Relaxed structures from a DFT study of W(CO)6 adsorbed on Ge(100)-(2×1), with one OH and one H on each dimer, and every OH on the same side of the row

They can include metastable forms and reference structures, such as a clean host or a free molecule. Learned potentials proposed many of the starting structures, and made any amorphous part.

A slab (C6Ge56H24O10W), relaxed in r2SCAN+rVV10 with the first 32 atoms held:
97
Lattice="11.3135 0 0 0 11.3135 0 0 0 32" pbc="T T F"
H 3.679 0.85 5.012
H 9.329 0.845 5
H 4.81 1.982 5.005
H 10.466 1.981 5.005
H 0.845 3.673 5
H 6.507 3.678 5.011
H 1.98 4.81 5.005
H 7.639 4.811 5.005
H 3.673 6.502 5
H 9.335 6.507 5.012
H 4.809 7.638 5.005
H 10.467 7.639 5.005
H 0.85 9.335 5.012
H 6.502 9.33 5
H 1.982 10.467 5.005
H 7.637 10.466 5.005
Ge 2.828 0 5.94
Ge 8.485 0 5.94
Ge 0 2.828 5.94
Ge 5.657 2.828 5.94
Ge 2.828 5.657 5.94
Ge 8.485 5.657 5.94
Ge 0 8.485 5.94
Ge 5.657 8.485 5.94
Ge 1.414 1.414 7.354
Ge 7.071 1.414 7.354
Ge 4.243 4.243 7.354
Ge 9.899 4.243 7.354
Ge 1.414 7.071 7.354
Ge 7.071 7.071 7.354
Ge 4.243 9.899 7.354
Ge 9.899 9.899 7.354
Ge 11.291 0.022 8.76
Ge 8.502 2.806 8.761
Ge 2.809 2.85 8.758
Ge 0.023 5.641 8.762
Ge 5.636 5.676 8.762
Ge 2.844 8.461 8.761
Ge 8.464 8.506 8.759
Ge 5.682 11.294 8.759
Ge 4.253 1.423 10.085
Ge 7.067 4.237 10.096
Ge 9.904 7.082 10.094
Ge 1.408 9.897 10.091
Ge 1.423 4.248 10.247
Ge 9.893 1.41 10.251
Ge 4.234 7.061 10.25
Ge 7.076 9.899 10.25
Ge 8.503 5.643 11.447
Ge 2.851 11.301 11.433
Ge 5.655 2.829 11.479
Ge 11.303 8.502 11.479
Ge 0.003 2.831 11.687
Ge 2.832 5.65 11.725
Ge 5.653 8.481 11.69
Ge 8.485 11.308 11.721
Ge 1.502 1.339 12.951
Ge 6.992 1.476 13.017
Ge 9.845 4.314 13.007
Ge 7.148 6.993 12.97
Ge 1.333 7.149 13.006
Ge 4.183 9.973 13
Ge 4.319 4.165 13.053
Ge 9.963 9.838 13.059
Ge 6.254 5.116 14.249
Ge 0.582 10.805 14.242
Ge 5.14 0.504 14.287
Ge 3.344 2.266 14.267
Ge 8 3.32 14.261
Ge 10.795 6.176 14.276
Ge 8.999 7.934 14.262
Ge 2.323 9.003 14.25
O 2.9 5.667 15.241
H 5.507 0.119 15.728
H 8.353 2.98 15.719
H 11.161 5.801 15.724
H 2.707 8.664 15.701
O 0.35 0.173 15.897
O 2.813 2.696 15.936
O 6.007 5.717 15.944
O 8.521 8.411 15.925
H 2.138 2.068 16.227
H 7.817 7.835 16.252
C 2.839 5.82 16.374
H 11.296 10.839 16.51
H 6.078 4.989 16.571
O 0.53 8.372 17.807
C 1.3 7.557 18.04
O 5.013 8.313 18.088
C 4.186 7.536 18.211
O 0.508 3.809 18.444
C 1.289 4.643 18.441
W 2.717 6.114 18.376
O 5.034 3.939 18.605
C 4.183 4.705 18.567
C 2.595 6.392 20.41
O 2.529 6.543 21.54

A slab (C6Ge56H24O10W), relaxed in r2SCAN+rVV10 with the first 32 atoms held:
97
Lattice="11.3135 0 0 0 11.3135 0 0 0 32" pbc="T T F"
H 3.679 0.85 5.012
H 9.329 0.845 5
H 4.81 1.982 5.005
H 10.466 1.981 5.005
H 0.845 3.673 5
H 6.507 3.678 5.011
H 1.98 4.81 5.005
H 7.639 4.811 5.005
H 3.673 6.502 5
H 9.335 6.507 5.012
H 4.809 7.638 5.005
H 10.467 7.639 5.005
H 0.85 9.335 5.012
H 6.502 9.33 5
H 1.982 10.467 5.005
H 7.637 10.466 5.005
Ge 2.828 0 5.94
Ge 8.485 0 5.94
Ge 0 2.828 5.94
Ge 5.657 2.828 5.94
Ge 2.828 5.657 5.94
Ge 8.485 5.657 5.94
Ge 0 8.485 5.94
Ge 5.657 8.485 5.94
Ge 1.414 1.414 7.354
Ge 7.071 1.414 7.354
Ge 4.243 4.243 7.354
Ge 9.899 4.243 7.354
Ge 1.414 7.071 7.354
Ge 7.071 7.071 7.354
Ge 4.243 9.899 7.354
Ge 9.899 9.899 7.354
Ge 11.291 0.02 8.762
Ge 8.5 2.806 8.761
Ge 2.806 2.851 8.758
Ge 0.024 5.638 8.759
Ge 5.633 5.679 8.76
Ge 2.845 8.463 8.761
Ge 8.465 8.508 8.759
Ge 5.679 11.299 8.761
Ge 4.245 1.425 10.092
Ge 7.064 4.242 10.092
Ge 9.909 7.08 10.086
Ge 1.409 9.894 10.095
Ge 7.079 9.908 10.247
Ge 9.89 1.407 10.251
Ge 1.416 4.243 10.251
Ge 4.235 7.067 10.252
Ge 8.507 5.646 11.435
Ge 2.843 11.302 11.444
Ge 5.643 2.846 11.477
Ge 11.31 8.487 11.479
Ge 11.307 2.826 11.694
Ge 2.824 5.654 11.72
Ge 5.658 8.49 11.685
Ge 8.487 11.31 11.725
Ge 7.156 7 12.95
Ge 1.49 1.337 12.97
Ge 6.988 1.497 13.006
Ge 9.836 4.319 13.006
Ge 1.333 7.135 13.019
Ge 4.186 9.973 13.003
Ge 4.303 4.183 13.056
Ge 9.976 9.826 13.051
Ge 6.23 5.155 14.239
Ge 5.137 0.52 14.273
Ge 3.342 2.279 14.262
Ge 7.972 3.354 14.254
Ge 10.792 6.167 14.29
Ge 8.996 7.931 14.265
Ge 2.342 8.98 14.261
Ge 0.597 10.776 14.252
O 8.595 0.061 15.231
H 5.504 0.138 15.718
H 8.344 3.018 15.71
H 11.16 5.785 15.732
H 2.699 8.641 15.718
O 0.351 0.061 15.948
O 2.865 2.756 15.925
O 5.987 5.835 15.892
O 8.459 8.376 15.928
H 7.783 7.75 16.224
H 2.171 2.171 16.255
C 8.489 0.182 16.364
H 5.589 5.196 16.495
H 0.42 10.648 16.577
O 6.067 2.636 17.796
C 6.841 1.826 18.027
O 6.133 9.35 18.243
C 9.708 1.869 18.342
O 10.515 2.676 18.302
C 6.888 10.204 18.308
W 8.276 0.402 18.368
O 10.644 9.595 18.596
C 9.774 10.338 18.559
C 8.052 0.586 20.404
O 7.925 0.685 21.535

A slab (C6Ge56H24O10W), relaxed in r2SCAN+rVV10 with the first 32 atoms held:
97
Lattice="11.3135 0 0 0 11.3135 0 0 0 32" pbc="T T F"
H 3.679 0.85 5.012
H 9.329 0.845 5
H 4.81 1.982 5.005
H 10.466 1.981 5.005
H 0.845 3.673 5
H 6.507 3.678 5.011
H 1.98 4.81 5.005
H 7.639 4.811 5.005
H 3.673 6.502 5
H 9.335 6.507 5.012
H 4.809 7.638 5.005
H 10.467 7.639 5.005
H 0.85 9.335 5.012
H 6.502 9.33 5
H 1.982 10.467 5.005
H 7.637 10.466 5.005
Ge 2.828 0 5.94
Ge 8.485 0 5.94
Ge 0 2.828 5.94
Ge 5.657 2.828 5.94
Ge 2.828 5.657 5.94
Ge 8.485 5.657 5.94
Ge 0 8.485 5.94
Ge 5.657 8.485 5.94
Ge 1.414 1.414 7.354
Ge 7.071 1.414 7.354
Ge 4.243 4.243 7.354
Ge 9.899 4.243 7.354
Ge 1.414 7.071 7.354
Ge 7.071 7.071 7.354
Ge 4.243 9.899 7.354
Ge 9.899 9.899 7.354
Ge 11.29 0.021 8.76
Ge 8.497 2.807 8.76
Ge 2.809 2.85 8.76
Ge 0.025 5.643 8.762
Ge 5.635 5.676 8.762
Ge 2.845 8.457 8.758
Ge 8.465 8.507 8.761
Ge 5.684 11.295 8.758
Ge 4.256 1.422 10.086
Ge 7.061 4.236 10.098
Ge 9.906 7.081 10.095
Ge 1.407 9.89 10.084
Ge 9.888 1.409 10.248
Ge 1.423 4.25 10.25
Ge 4.235 7.062 10.252
Ge 7.074 9.902 10.252
Ge 8.503 5.64 11.441
Ge 2.858 11.287 11.42
Ge 5.646 2.833 11.49
Ge 11.306 8.502 11.483
Ge 8.479 0.002 11.725
Ge 11.31 2.83 11.678
Ge 2.834 5.651 11.732
Ge 5.655 8.481 11.692
Ge 1.503 1.331 12.915
Ge 6.988 1.486 13.029
Ge 9.836 4.305 13.005
Ge 7.147 6.985 12.962
Ge 1.337 7.148 13.014
Ge 4.181 9.97 13.006
Ge 4.31 4.167 13.073
Ge 9.961 9.843 13.059
Ge 9.003 7.932 14.249
Ge 0.585 10.816 14.231
Ge 5.132 0.509 14.291
Ge 3.318 2.255 14.259
Ge 7.999 3.326 14.285
Ge 6.255 5.11 14.262
Ge 10.79 6.17 14.26
Ge 2.318 9.004 14.264
O 3.001 5.71 15.443
H 5.492 0.122 15.733
H 8.367 2.978 15.734
H 11.148 5.8 15.709
H 2.685 8.669 15.723
O 0.377 0.236 15.87
O 2.69 2.628 15.907
O 8.543 8.421 15.915
O 6.057 5.61 15.989
H 2.002 1.981 16.126
H 5.321 6.225 16.076
H 8.017 7.73 16.336
C 2.67 5.612 16.539
H 11.29 10.941 16.502
O 11.121 3.462 17.63
C 0.605 4.217 17.941
O 0.262 8.079 17.86
C 0.895 7.157 18.104
W 2.086 5.536 18.475
C 3.337 3.927 18.77
O 4.038 3.043 18.928
C 3.625 6.787 18.977
O 4.5 7.477 19.236
C 1.461 5.487 20.434
O 1.106 5.468 21.52

A slab (C6Ge56H24O10W), relaxed in r2SCAN+rVV10 with the first 32 atoms held:
97
Lattice="11.3135 0 0 0 11.3135 0 0 0 32" pbc="T T F"
H 3.679 0.85 5.012
H 9.329 0.845 5
H 4.81 1.982 5.005
H 10.466 1.981 5.005
H 0.845 3.673 5
H 6.507 3.678 5.011
H 1.98 4.81 5.005
H 7.639 4.811 5.005
H 3.673 6.502 5
H 9.335 6.507 5.012
H 4.809 7.638 5.005
H 10.467 7.639 5.005
H 0.85 9.335 5.012
H 6.502 9.33 5
H 1.982 10.467 5.005
H 7.637 10.466 5.005
Ge 2.828 0 5.94
Ge 8.485 0 5.94
Ge 0 2.828 5.94
Ge 5.657 2.828 5.94
Ge 2.828 5.657 5.94
Ge 8.485 5.657 5.94
Ge 0 8.485 5.94
Ge 5.657 8.485 5.94
Ge 1.414 1.414 7.354
Ge 7.071 1.414 7.354
Ge 4.243 4.243 7.354
Ge 9.899 4.243 7.354
Ge 1.414 7.071 7.354
Ge 7.071 7.071 7.354
Ge 4.243 9.899 7.354
Ge 9.899 9.899 7.354
Ge 11.291 0.022 8.76
Ge 8.502 2.806 8.761
Ge 2.809 2.851 8.758
Ge 0.023 5.642 8.762
Ge 5.636 5.676 8.762
Ge 2.844 8.461 8.761
Ge 8.464 8.506 8.759
Ge 5.682 11.294 8.759
Ge 4.253 1.423 10.086
Ge 7.067 4.238 10.097
Ge 9.904 7.082 10.094
Ge 1.409 9.898 10.091
Ge 1.424 4.249 10.248
Ge 9.893 1.41 10.252
Ge 4.234 7.062 10.25
Ge 7.076 9.899 10.25
Ge 8.504 5.644 11.447
Ge 2.852 11.301 11.434
Ge 5.655 2.829 11.48
Ge 11.303 8.503 11.479
Ge 0.004 2.831 11.687
Ge 2.832 5.651 11.726
Ge 5.653 8.481 11.69
Ge 8.485 11.309 11.721
Ge 1.503 1.34 12.951
Ge 6.993 1.476 13.017
Ge 9.846 4.315 13.008
Ge 7.149 6.994 12.969
Ge 1.333 7.15 13.007
Ge 4.183 9.973 13.001
Ge 4.319 4.166 13.054
Ge 9.963 9.839 13.06
Ge 6.256 5.117 14.248
Ge 0.583 10.806 14.242
Ge 5.141 0.505 14.288
Ge 3.345 2.267 14.268
Ge 8.001 3.321 14.261
Ge 10.795 6.177 14.278
Ge 8.999 7.935 14.263
Ge 2.324 9.004 14.252
O 2.895 5.672 15.248
H 5.507 0.119 15.729
H 8.353 2.981 15.72
H 11.161 5.803 15.726
H 2.705 8.664 15.704
O 0.353 0.176 15.896
O 2.817 2.696 15.938
O 6.012 5.718 15.943
O 8.519 8.414 15.925
H 2.139 2.07 16.228
H 7.813 7.841 16.25
C 2.856 5.816 16.383
H 11.297 10.844 16.51
H 6.095 4.991 16.57
O 0.592 8.371 17.895
C 1.365 7.552 18.099
O 5.096 8.267 18.073
C 4.261 7.499 18.204
W 2.777 6.095 18.39
O 0.538 3.821 18.496
C 1.331 4.643 18.478
C 4.224 4.66 18.543
O 5.06 3.878 18.564
C 2.71 6.361 20.427
O 2.676 6.507 21.56
